DFT results

Crystal & Symmetry & Theory & Density of states within about 0.2 eV of the Fermi level [states/eV per atom] & Mean Fermi velocity [10⁵ m/s] \\
\hline
TiAu₃ intermetallic & I4/mmm & r2SCAN+SOC & 0.735 & 3.554 \\